Task: estimate the HSE06 hybrid DFT result for ordered CdTe0.5S0.5 (R3m, No. 160).
Answer: computed bandgap 0.9 eV

Q: What does r2SCAN meta-GGA give for Al3Cu2Y (P6/mmm, No. 191) (elements: metals)?
A: The minimum anti-site pair energy is 0.66 eV.

Q: What does r2SCAN meta-GGA give for Zn2AlO3F (P41)?
A: The formation energy from the elements is -2.4 eV atom⁻¹.

Q: What does r2SCAN meta-GGA give for the (101) facet of As2CoFeTaTi (P21/m, No. 11)?
A: The γ_surf is 1.9 J/m².

Q: What does DFT (PBEsol) give for Ga4LaZn2 (P-4m2, No. 115)?
A: The cell volume per atom is 19 Å^3/atom.

Task: estimate the r2SCAN meta-GGA result for the (01-14) surface of CoNi2CuGa6 (P3m1) (no spin).
Answer: γ_surf 1.5 J/m²

Task: estimate the r2SCAN meta-GGA result for Be2AsN3 (Cmc21).
Answer: incompressibility 203 GPa

Task: estimate the r2SCAN meta-GGA result for NSc6 (P-31m, No. 162).
Answer: magnetic moment per atom 0.0 μB per atom

Task: estimate the r²SCAN+rVV10 result for Br12Sc2Sn3 (R3c, No. 161).
Answer: magnetic moment per atom 0.0 μB per atom

Q: What does r2SCAN meta-GGA give for yttrium scandate (R-3, No. 148)?
A: The computed minimum direct energy gap is 5.12 eV.

Q: What does r²SCAN+rVV10 give for Ir3K2Sb3 (P63/mcm, No. 193)?
A: The cell volume per atom is 31 Å^3/atom.

Q: What does r2SCAN meta-GGA give for Pb5Zr12N8 (P-6m2)?
A: The cell volume per atom is 17 Å^3/atom.